Crystal	Space group	System	Functional	Remark	Result	observed
Sc₂InGaSe₆	R3	-	vdW-DF-cx	-	elastic constant C13 51.09 GPa; elastic constant C33 95.41 GPa; elastic constant C44 22.01 GPa; Poisson's ratio (Hill average) 0.355; longitudinal speed of sound in a polycrystal 4.355 km/s; transverse speed of sound in a polycrystal 2.066 km/s	-
Cd₅BeS₃Se₃	P3m1	-	r2SCAN meta-GGA	-	elastic constant C13 42.51 GPa; elastic constant C33 107.7 GPa; elastic constant C44 14.58 GPa; Poisson's ratio (Hill average) 0.369; longitudinal speed of sound in a polycrystal 4.016 km/s; transverse speed of sound in a polycrystal 1.830 km/s	-
Al2AsSb	R3m	-	DFT-LDA	-	elastic constant C13 34.07 GPa; elastic constant C33 126.8 GPa; elastic constant C44 30.84 GPa	-
Be₂PI	P3m1	-	PBE+D3(BJ)	-	elastic constant C13 4.51 GPa; elastic constant C33 45.60 GPa; elastic constant C44 9.94 GPa; Poisson's ratio (Hill average) 0.240	-
BaCa₂Sb₂	P3̄m1	-	DFT-LDA	-	elastic constant C13 24.93 GPa; elastic constant C33 43.10 GPa; elastic constant C44 26.38 GPa	-
TiSeTe	P3m1	-	PBE+D3(BJ)	-	elastic constant C13 17.20 GPa; elastic constant C33 55.00 GPa; elastic constant C44 21.74 GPa; Poisson's ratio (Hill average) 0.222	-
InAl₂Bi₃	P3m1	lattice fixed to that of InAl₂Sb₃	DFT (PBEsol)	doubtful	elastic constant C13 42.28 GPa; elastic constant C33 94.96 GPa; elastic constant C44 15.97 GPa	-
Al₄P₃As	P4̄m2	-	DFT (PBE)	-	elastic constant C13 58.01 GPa; elastic constant C33 119.5 GPa; elastic constant C44 58.07 GPa; Poisson's ratio (Hill average) 0.259; Vickers hardness (empirical estimate) 6.830 GPa; longitudinal speed of sound in a polycrystal 7.226 km/s	-
K₃IBr₂	P3̄m1	-	DFT (PBE)	-	elastic constant C13 9.22 GPa; elastic constant C33 18.63 GPa; elastic constant C44 9.32 GPa	-
TaVC₂	P4/mmm	-	DFT (PBE)	-	elastic constant C13 128.9 GPa; elastic constant C33 669.2 GPa; elastic constant C44 177.0 GPa	-
hcp palladium	-	-	DFT (PBE)	-	elastic constant C13 116.4 GPa; elastic constant C33 252.8 GPa; elastic constant C44 29.39 GPa	-
scandium orthoaluminate (ScAlO₃)	R3c	-	DFT-LDA	-	elastic constant C13 100.3 GPa; elastic constant C33 254.2 GPa; elastic constant C44 111.4 GPa; Poisson's ratio (Hill average) 0.264; longitudinal speed of sound in a polycrystal 8.992 km/s; transverse speed of sound in a polycrystal 5.090 km/s	ScAlO3 (Pnma): transverse speed of sound 4.86 km/s (polycrystal, bulk density 4.15 g/cm3); ScAlO3 (perovskite, Pnma): longitudinal speed of sound 10.08 km/s (isotropic aggregate)